DFT results

Formula & Space group & Functional & Shear elastic modulus [GPa] & Young modulus [GPa] & Poisson's ratio ν & ρ [g/cc] & Inverse volume compressibility [GPa] & A$_{U}$ & measured \\
\hline
Y$_{2}$N & P$\bar{3}$m1 & r2SCAN+rVV10 & 42.0 & 108 & 0.29 & 5.07 & 83.4 & 3.1 & - \\
Hf$_{3}$CAs & Cmcm & r2SCAN meta-GGA & 104 & 260 & 0.25 & 12.5 & 169 & 0.43 & - \\
La$_{2}$PtAl$_{6}$Si$_{4}$ & R$\bar{3}$m & r2SCAN meta-GGA & 50.3 & 127 & 0.26 & 4.60 & 87.7 & 0.32 & - \\
CaTi$_{2}$WO$_{8}$ & C2/m & r2SCAN meta-GGA & 61.4 & 150 & 0.22 & 5.14 & 46.8 & 6.8 & - \\
V$_{2}$MoRh & Cmcm & r2SCAN meta-GGA & 105 & 273 & 0.30 & 8.98 & 228 & 0.02 & - \\
AuInS$_{2}$ & I$\bar{4}$2m & r2SCAN+rVV10 & 8.6 & 23.4 & 0.36 & 6.20 & 27.6 & 17 & - \\
CrB-type calcium monosilicide & Cmcm & r2SCAN meta-GGA & 41.7 & 101 & 0.20 & 2.39 & 56.6 & 0.14 & density = 2.386 g/cm³ (X-ray) \\
In$_{2}$HfS$_{3}$ & P2$_{1}$/m & r2SCAN+rVV10 & 14.6 & 37.2 & 0.27 & 5.76 & 24.6 & 3.1 & - \\
C30H28N2O14Zn3 & P-1 & r2SCAN+rVV10 & 9.9 & 26.2 & 0.32 & 1.82 & 17.6 & 4.3 & - \\
Nb2MoCr & P4/mmm & r2SCAN meta-GGA & 63.2 & 169 & 0.34 & 8.71 & 175 & 1.4 & - \\
HfCoAl$_{2}$ & Cmcm & r2SCAN meta-GGA & 83.2 & 210 & 0.26 & 7.93 & 148 & 0.78 & - \\
Y$_{3}$RhIn$_{2}$Al$_{3}$ & P$\bar{6}$2m & r2SCAN meta-GGA & 57.4 & 140 & 0.22 & 5.76 & 83.5 & 0.29 & - \\
MgGaSn & I4mm & r2SCAN meta-GGA & 7.7 & 22.1 & 0.43 & 5.42 & 51.3 & 3.7 & - \\
Ta4MoAs4 & I4/m & r2SCAN meta-GGA & 81.3 & 204 & 0.25 & 11.3 & 138 & 0.50 & - \\
Sr$_{4}$Ga$_{3}$Ge & Pmm2 & r2SCAN meta-GGA & 22.3 & 55.0 & 0.23 & 4.29 & 34.2 & 0.64 & - \\
Rb2Pt(H2O2)(CN)4 & C2/c & r2SCAN meta-GGA & 7.4 & 19.2 & 0.30 & 3.34 & 12.4 & 1.4 & - \\